Computed values

Within rev-vdW-DF2, the HfF<sub>2</sub> adsorbate on the Hf/N-terminated HfN(100) facet is found to have a net charge of the adsorbed species by Bader analysis of -0.36 e, a work function change upon adsorption at one adsorbate per 1.03 nm² of 0.14 eV and a highest unscaled harmonic adsorbate frequency ω<sub>max</sub> of 457 1/cm.